{"compound": "AsGaInN", "space_group": "P3m1", "method": "WC", "remark": "doubtful: it includes the strain energy of another functional's geometry", "ΔEf [eV/atom]": 0.01}
{"compound": "Ca2N2S", "space_group": "C2/c", "method": "LDA", "ΔEf [eV/atom]": -1.43}
{"compound": "Pd2S3Se", "space_group": "P-3m1", "method": "LDA", "remark": "doubtful: it includes the strain energy of another functional's geometry", "ΔEf [eV/atom]": -0.37}
{"compound": "GaIn5N6", "space_group": "P3m1", "method": "r2SCAN", "ΔEf [eV/atom]": -0.15}
{"compound": "AlGaIn6Sb8", "space_group": "R3m", "method": "SG4", "remark": "doubtful: it includes the strain energy of another functional's geometry", "ΔEf [eV/atom]": -0.01}
{"compound": "Cu3PSe4", "space_group": "P-43m", "method": "PBEsol", "ΔEf [eV/atom]": -0.11}
{"compound": "Zr4TiHfN6", "space_group": "P3m1", "method": "MS2", "remark": "doubtful: it includes the strain energy of another functional's geometry", "ΔEf [eV/atom]": -1.85}
{"compound": "Ag4CaPd", "space_group": "F-43m", "method": "SCAN+rVV10", "ΔEf [eV/atom]": -0.19}
{"compound": "ScSb3Ga4O12", "space_group": "P2", "method": "PBEsol", "ΔEf [eV/atom]": -1.85}
{"compound": "CdCsF6RbZn", "space_group": "F-43m", "method": "HSE06", "ΔEf [eV/atom]": -2.61}
{"compound": "ReTi2", "space_group": "P-3m1", "method": "HSE06", "remark": "doubtful: it includes the strain energy of another functional's geometry", "ΔEf [eV/atom]": -0.36}
{"compound": "Hf3MoSi2", "space_group": "Cmmm", "method": "r2SCAN", "ΔEf [eV/atom]": -0.48}